Computed values

Mo3Te3Se (space group R-3)
functional: r2SCAN+rVV10
G-modulus: 15.8 GPa
Young's modulus: 41.8 GPa

Zr6Co23(311) surface (space group Fm-3m)
functional: DFT-r2SCAN
E_surf: 2.57 J/m^2

thorium tungstate (space group C2/c)
functional: DFT-r2SCAN
density: 7.14 g/cm3
energy relative to competing phases: 20 meV atom⁻¹
E_coh per atom: 6.86 eV per atom

ZrO2 (space group Pca21)
functional: r2SCAN, Reuss's bound at 300 K
r2SCAN-calculated K_Reuss at 300 K: 194.6 GPa
experiment: ZrO2 (ZrO2 type, 7-coordinated, P21/c): bulk modulus 210 GPa

ScBC (space group P63/mmc)
functional: isotropic Eliashberg theory in r2SCAN
isotropic Eliashberg Tc: 0.0 K

Hf7ZrO16 (space group P1), gap: HSE06, wavelength: 532, thickness: 500
functional: DFT-r2SCAN
calculated Kane parameter Ep for the transition across the lowest direct bandgap: 0.00 eV

V12Ge3Sb (space group Pmmm)
functional: DFT-PBEsol
G-modulus: 66 GPa
Young's modulus: 178 GPa

LuAP perovskite
functional: DFT-r2SCAN
atomic volume: 9.9 Å3/atom